CrCo7 (Fm-3m), neutral Cr antisite on the Co site (next to 10 Co and 2 Cr), 32-atom cell; DFT (PBEsol) (remark: doubtful); DOS within ~0.4 eV of E_F 1.401 states/eV per atom; spin polarization near the Fermi level -27.00 %; total magnetic moment per cell 26.08 μ_B; largest single-site spin moment (m_max) 1.568 μ_B
PbSnTe2, (11-20)-oriented slab, about 9 Å thick ({110} on the underlying cubic axes), with S for the outermost Te; DFT (r2SCAN); ionization energy 4.51 eV
BaIr4Si4 (I4/m), (0 0 1) facet, 8.2 Å film; hybrid DFT (HSE06); DOS within ~0.2 eV of E_F 0.356 states/eV per atom
RbC (Pnma), (010) surface, 4.7 Å film; HISS+SOC; calculated E_g^dir 3.586 eV